Computed values

Crystal & Case & Functional & Remark & Result \\
\hline
rhombohedral (R3m) InGaZnO₄ in which 4% of the In is replaced by Ge ([Ge] = 4.9×10²⁰ cm⁻³) & crystal with Ga and Zn segregated by layer, superlattice of neutral dopant atoms, dopant-free r2SCAN cell parameters & DFT-r2SCAN & not checked against measurements & average relative lattice constant change expected on relaxing the supercell -0.077 %; c-axis strain ε_c for an unconstrained cell 0.094 %; linear strain transverse to c on releasing the cell constraint -0.163 %; fractional lattice constant change divided by dopant number density -1.57 Å3; calculated bandgap variation arising from impurity-induced lattice strain alone 0.005 eV \\
heavily Sn-doped diamond (Fd-3m, doping concentration 5.5 × 10²¹ cm⁻³, 3.12% of C lattice sites) & periodically doped with neutral impurities, r2SCAN cell parameters from before doping & DFT-r2SCAN & - & average relative lattice constant change expected on relaxing the supercell 3.266 %; fractional lattice constant change divided by dopant number density 5.89 Å3 \\
2H-MoS₂ (space group P63/mmc) with Cl replacing 2.08% of the S atoms (7.7×10²⁰ cm⁻³) & bulk layered crystal, periodic array of neutral dopants, at the undoped r2SCAN+rVV10 lattice, site symmetry m & r²SCAN+rVV10 & not checked against measurements; another form is close in energy, and other methods may prefer it & average relative lattice constant change expected on relaxing the supercell 0.082 %; c-axis strain ε_c for an unconstrained cell 0.099 %; linear strain transverse to c on releasing the cell constraint 0.074 %; fractional lattice constant change divided by dopant number density 1.07 Å3; calculated bandgap variation arising from impurity-induced lattice strain alone 0.004 eV \\
Tl-doped 3C-SiC (F-43m, 7.6×10²⁰ cm⁻³, 1.56% of C sites substituted) & periodically doped with neutral impurities, r2SCAN cell parameters from before doping & DFT-r2SCAN & not checked against measurements & average relative lattice constant change expected on relaxing the supercell 0.583 %; fractional lattice constant change divided by dopant number density 7.71 Å3; calculated bandgap variation arising from impurity-induced lattice strain alone 0.011 eV \\
β-Ga2O3 (C2/m) with Y on 8.33% of the Ga sites (3.2×10²¹ cm⁻³) & periodic array of neutral dopants, site beside 6 O, at the undoped r2SCAN lattice & DFT-r2SCAN & not checked against measurements & average relative lattice constant change expected on relaxing the supercell 1.241 %; strain along the a lattice vector with the cell unconstrained 1.148 %; lattice strain along b if the cell were freed 1.897 %; linear strain along the a×b direction for a fully relaxed cell 0.678 %; fractional lattice constant change divided by dopant number density 3.91 Å3; calculated bandgap variation arising from impurity-induced lattice strain alone -0.297 eV \\